PdGe₂ (Fm3̄m) by DFT-r2SCAN => D_calc 7.69 g/cm^3, energy relative to competing phases 150 meV atom⁻¹, cohesion energy 4.08 eV atom⁻¹, Fermi-level density of states 0.34 per eV per atom
MgWSiN4 (R-3) by DFT-r2SCAN => D_calc 5.32 g/cm^3, energy relative to competing phases 163 meV atom⁻¹, cohesion energy 5.67 eV atom⁻¹
K₃Li₂Cu₃Ti₄O₁₂ (C2/m) by r2SCAN+U => D_calc 4.13 g/cm^3, energy relative to competing phases 68 meV atom⁻¹
CuAl5S8 (F-43m) by DFT-r2SCAN => D_calc 3.06 g/cm^3, energy relative to competing phases -11 meV atom⁻¹, cohesion energy 4.43 eV atom⁻¹; vs measured: Cu0.5Al2.5S4 (alloy, spinel, Fd-3m): density 3.06 g/cm³ (X-ray density)
LaGdCuTiO₆ (P1̄) by r2SCAN+U => D_calc 6.95 g/cm^3, energy relative to competing phases 36 meV atom⁻¹
Sr₄PdPt₄Cd (C2/m) by DFT-r2SCAN => D_calc 9.37 g/cm^3, cohesion energy 4.32 eV atom⁻¹, Fermi-level density of states 0.369 per eV per atom
InPb₂Bi₂ (I4/mmm) by DFT-r2SCAN => D_calc 10.28 g/cm^3, cohesion energy 2.43 eV atom⁻¹, Fermi-level density of states 0.542 per eV per atom
Hg₈Mo₃O₁₃ (P1̄) by r2SCAN+rVV10 => D_calc 8.63 g/cm^3, energy relative to competing phases 27 meV atom⁻¹, cohesion energy 3.78 eV atom⁻¹
Pt₃Ge₂ (C2/m) by DFT-PBEsol => D_calc 14.60 g/cm^3, energy relative to competing phases 93 meV atom⁻¹, Fermi-level density of states 0.41 per eV per atom
Nb₂Ru₆B (Fm3̄m) by DFT-r2SCAN => D_calc 10.81 g/cm^3, energy relative to competing phases 6 meV atom⁻¹, cohesion energy 6.62 eV atom⁻¹, Fermi-level density of states 0.67 per eV per atom
Pt₂TeSe (R3m) by DFT-r2SCAN => D_calc 11.33 g/cm^3, energy relative to competing phases 48 meV atom⁻¹, cohesion energy 4.38 eV atom⁻¹, Fermi-level density of states 0.48 per eV per atom
YWN₃ (Pnma) by DFT-r2SCAN => D_calc 7.04 g/cm^3, energy relative to competing phases -27 meV atom⁻¹, cohesion energy 6.51 eV atom⁻¹
CsInSb4 (I-4m2) by DFT-r2SCAN => D_calc 5.44 g/cm^3, cohesion energy 2.46 eV atom⁻¹, Fermi-level density of states 0.044 per eV per atom
Ni₃ZnN (Pm3̄m) by DFT-r2SCAN => D_calc 8.21 g/cm^3, energy relative to competing phases -8 meV atom⁻¹, cohesion energy 4.22 eV atom⁻¹, Fermi-level density of states 0.48 per eV per atom
Sc₄TaN₅ (I4/m) by DFT-r2SCAN => D_calc 6.48 g/cm^3, energy relative to competing phases 25 meV atom⁻¹, cohesion energy 6.84 eV atom⁻¹, Fermi-level density of states 0.22 per eV per atom
Sn4WO11 (P21/c) by DFT-r2SCAN => D_calc 7.23 g/cm^3, energy relative to competing phases 27 meV atom⁻¹, cohesion energy 5.22 eV atom⁻¹
Bi2Hg4TaF12 (P1) by DFT-r2SCAN => D_calc 7.51 g/cm^3, energy relative to competing phases 37 meV atom⁻¹, cohesion energy 3.64 eV atom⁻¹, Fermi-level density of states 0.05 per eV per atom
Be3GeAs2Te2 (P-4m2) by DFT-r2SCAN => D_calc 4.95 g/cm^3, energy relative to competing phases 8 meV atom⁻¹, cohesion energy 3.54 eV atom⁻¹
ScRh₃O₆ (R3) by DFT-r2SCAN => D_calc 6.87 g/cm^3, energy relative to competing phases 29 meV atom⁻¹, cohesion energy 5.33 eV atom⁻¹
TlAg₂Ga₃Al₄S₁₂ (P2₁) by DFT-r2SCAN => D_calc 3.73 g/cm^3, energy relative to competing phases 9 meV atom⁻¹, cohesion energy 3.95 eV atom⁻¹
gamma-Cu₂V₂O₇ by r2SCAN+U => D_calc 4.22 g/cm^3, energy relative to competing phases 6 meV atom⁻¹; vs measured: Cu2V2O7 (β (ziesite), C2/c): density 3.869 g/cm³ (calculated from X-ray cell)
KNiO₂ (P3̄m1) by r2SCAN+U => D_calc 3.35 g/cm^3
ScAsSe (P4/nmm) by DFT-r2SCAN => D_calc 5.61 g/cm^3, energy relative to competing phases 63 meV atom⁻¹, Fermi-level density of states 0.14 per eV per atom
GaCl₂F (Immm) by r2SCAN+rVV10 => D_calc 3.50 g/cm^3, energy relative to competing phases 17 meV atom⁻¹, cohesion energy 3.51 eV atom⁻¹